With PBEsol, we obtain for YbAgSe2 (space group P212121) (remark: doubtful: two programs disagree under PBEsol) a density of states within about 0.4 eV of the Fermi energy of 2.967 states/eV per atom.
With PBEsol, we obtain for MgAu6Zn5 (space group Immm) a density of states within about 0.4 eV of the Fermi energy of 0.230 states/eV per atom.
With LDA, we obtain for a neutral Se monovacancy (V_Se) (next to 3 Ag, 2 As and 1 Sn) in Ag₂AsSe₄Sn (space group P1) (cell size N_atoms = 32) a density of states within about 0.4 eV of the Fermi energy of 0.278 states/eV per atom.
With TASK, we obtain for a substitutional Hf impurity at the La site (Hf_La) (14-fold site) in Ir₂La₃ (space group R3̄) (site fraction 1/18) a density of states within about 0.4 eV of the Fermi energy of 0.717 states/eV per atom.
Calculations on a substitutional I impurity at the Se site (I_Se) (site 2 of 4) in Mo₄S₆Se₄Ta (space group Cm) (site fraction 1/8) with HISS yield a density of states within about 0.4 eV of the Fermi energy of 0.104 states/eV per atom.
Calculations on NbCr6SnGe5 (space group P-6m2) with PBEsol yield a density of states within about 0.4 eV of the Fermi energy of 1.032 states/eV per atom.
With r²SCAN, we obtain for a substitutional Ga impurity at the Zn site (Ga_Zn) in Ca₂Cu₄Ge₃Zn (space group P4̄m2) (site fraction 1/4) a density of states within about 0.4 eV of the Fermi energy of 0.370 states/eV per atom.
Calculations on a neutral As interstitial in AuAsTe (space group Pnma) (24-atom cell) with r²SCAN yield a density of states within about 0.4 eV of the Fermi energy of 0.296 states/eV per atom.